Calculated properties

formula & space group & functional & intensity reflection coefficient at 450 nm [%] & intensity reflection coefficient at 550 nm [%] & intensity reflection coefficient at 633 nm [%] & intensity reflection coefficient at 650 nm [%] \\
\hline
Sc$_{4}$GaSe$_{2}$S & P2/m, no. 10 & r2SCAN & 33 & 39 & 43 & 44 \\
La$_{2}$Cu$_{3}$Ga & Fmmm, no. 69 & r2SCAN & 44 & 55 & 71 & 73 \\
Pd3AuB & Amm2 & r2SCAN & 47 & 54 & 56 & 57 \\
TbBi & Fm-3m & r2SCAN+rVV10 & 41 & 41 & 41 & 41 \\
V$_{2}$MnCoIr$_{2}$Ga$_{2}$ & P$\bar{4}$m2, no. 115 & r2SCAN & 53 & 50 & 47 & 47 \\
La2Ir4As3P & P-4m2 & r2SCAN & 41 & 46 & 48 & 47 \\
Ni$_{2}$CuGa & P4/mmm, no. 123 & r2SCAN & 55 & 58 & 62 & 63 \\
TiNiAg & I4mm, no. 107 & r2SCAN & 54 & 52 & 47 & 47 \\